First-principles data

CuRh2Se4 (C2/m)
functional: r2SCAN
interband ε2 at 3 eV: 11
interband ε2 at 5 eV: 6.8